First-principles data

gallium(III) arsenide (GaAs) (#186), constrained to the InAs lattice / mBJ (remark: doubtful: the gap is so narrow that the bands may be crossed or inverted) / theoretical smallest direct gap 0.056 eV; vs observed: unstrained GaAs (cubic, F-43m): band gap = 1.4 eV (298 K)
ScGeBiS4, ultrathin sheet / HSE / theoretical smallest direct gap 1.880 eV
InGa2Sb3 (#44), P = 1 GPa / PET-MAD-S 1.6 (machine-learned potential) / volume 30 Å³/atom
Mg2CdZnTe4 (#6), Pm chemical order, 62% hetero-pairs / GGA-PBE / energy relative to the Pm order with 46% unlike pairs 1.987 meV/atom